DFT results

formula, symmetry, system, functional, result
ScHf2CN2, Pmma, -, r²SCAN, ΔHf -1.80 eV per atom
tetragonal potassium hexafluoroantimonate(V), P4₂/mcm, -, HSE06, theoretical direct band gap 7.66 eV
tetragonal PdNiSr₂B₂N₂, P-4m2, -, r²SCAN, density 5.80 g/cm3; ΔE vs. competing phases 46 meV atom⁻¹; cohesion energy 5.18 eV per atom; density of states at the Fermi level 0.07 per eV per atom
tetragonal Cu₂SrSiO₄, I-42m, -, HSE06, theoretical direct band gap 2.57 eV; bandgap calculated with spin–orbit coupling (SOC) 1.95 eV
hexagonal Al₃YC₃, P6₃mc, -, r²SCAN, density 3.89 g/cm3; cohesion energy 5.76 eV per atom
Na2Au, I4/mcm, -, r2SCAN+rVV10, weighted surface energy of the Wulff shape 0.49 J/m^2; fractional area of the dominant set of symmetry-equivalent faces on the Wulff polyhedron 26 %; degree of flatness of the equilibrium particle shape 1; elongation ratio of the Wulff shape 1.05; equilibrium crystal shape (ECS) sphericity Ψ 0.97; E_form (5 nm NP) -0.142 eV per atom
MnP-type NiSi, Pnma, "(012) surface, no spin", r²SCAN, surface energy 1.81 J/m^2
orthorhombic YSi₂ (yttrium disilicide), Cmcm, -, r²SCAN, net spin moment 0.00 μB/atom
orthorhombic BeZnSe₂, Pmc2₁, carriers: holes, "PBEsol, with HSE06's band energies", "μp along the axis of maximum hole mobility, from full matrix elements 190 cm²/Vs; p-type weighted mobility μp(md*/m0)^(3/2) 50 cm²/Vs; momentum scattering time of holes 36 fs; abs(S) at nh = 10¹⁸ cm⁻³ (same model) 390 μV/K; percentage of hole resistivity due to acoustic phonon scattering (rounded to the nearest 5%) 5 %; HSE06 valence-band density-of-states mass 0.60 m₀"
trigonal TiAl₂La₂CaO₉, P3c1, -, r²SCAN, density 5.65 g/cm3; ΔE vs. competing phases 9 meV atom⁻¹; cohesion energy 6.71 eV per atom
monoclinic Ba₃Ge₂Si₂Te, P2₁/m, neutral Te vacancy, r2SCAN+rVV10, net magnetic moment of the vacancy supercell relative to the pristine supercell 0.00 μ_B
rhombohedral V₃Pb₂KO₁₂, R-3c, -, r2SCAN+U, volume 17.4 Å3/atom
orthorhombic KSnBr₃ (potassium tin tribromide), Pnma, H in an interstitial position, "the study of a defect (r2SCAN, against HSE06's band edges)", E_f(defect) at EF = (EV + EC)/2 for the most favorable chemical potentials 0.90 eV
rhombohedral Ba₃H₂Si₂O₆, R-3m, -, r2SCAN+rVV10, volume 15.1 Å3/atom
1T-VSe2, P-3m1, -, r2SCAN+rVV10, net spin moment 0.36 μB/atom
monoclinic Th₃GdLaCa₃Br₂₄, Pm, -, r2SCAN+rVV10, volume 29.5 Å3/atom
CsMgF3, Pm-3m, -, r²SCAN, bulk modulus B0 73 GPa
orthorhombic Nb₄Ti₂Sr₂Ba₂O₁₃, Fmm2, -, r²SCAN, net spin moment 0.00 μB/atom
orthorhombic Pt₃NiTa₂, Pmmm, -, r²SCAN, net spin moment 0.00 μB/atom
trigonal CdPbTeO₆, P321, neutral O vacancy, r²SCAN, net magnetic moment of the vacancy supercell relative to the pristine supercell 0.00 μ_B
rhombohedral RbNbO₃ (rubidium niobate), R3m, -, PBEsol, net spin moment 0.00 μB/atom
triclinic Mo₆BiY₁₁Ba₁₈O₅₄, P-1, -, HSE06, theoretical electronic band gap 0.97 eV
tetragonal In₁₂Tl₂Mg₅Si₅As₄P₂₀, I-4, -, r²SCAN, bulk modulus B0 69 GPa
triclinic TiCrO₃, P-1, -, r2SCAN+U, G 93 GPa; modulus of elasticity in tension 245 GPa